According to r²SCAN, rhenium substituting for hafnium in monoclinic HfO2 [#14] (net spin 1 μB at charge +2 and 2 μB at charge +1) has a mass-weighted structural difference ΔQ = (Σ m_i ΔR_i²)^½ between charge states +2 and +1 of 1.96 amu^½ Å and a peak atomic displacement for the +2/+1 charge-state pair of 0.09 Å.

According to HISS, arsenic substituting for silicon in β-Si3N4 [#176] (net spin 1 μB at charge -2 and 0 μB at charge -3) (remark: it has rearranged away from the named sites; one charge is never the lowest (negative U)) has a mass-weighted structural difference ΔQ = (Σ m_i ΔR_i²)^½ between charge states -2 and -3 of 2.72 amu^½ Å and a peak atomic displacement for the -2/-3 charge-state pair of 0.27 Å.

According to r²SCAN, interstitial Au in wurtzite GaN [P63mc] (net spin 0 μB at charge +1 and 1 μB at charge 0, in a metastable form at charge +1) has a mass-weighted structural difference ΔQ = (Σ m_i ΔR_i²)^½ between charge states +1 and 0 of 5.57 amu^½ Å and a peak atomic displacement for the +1/0 charge-state pair of 0.61 Å.

According to HSE06, Te on Si's site next to a vacancy of Si in diamond cubic Si [Fd-3m] (net spin 1 μB at charge +1 and 2 μB at charge 0) (remark: the spin is unsure) has a mass-weighted structural difference ΔQ = (Σ m_i ΔR_i²)^½ between charge states +1 and 0 of 3.70 amu^½ Å and a peak atomic displacement for the +1/0 charge-state pair of 0.29 Å.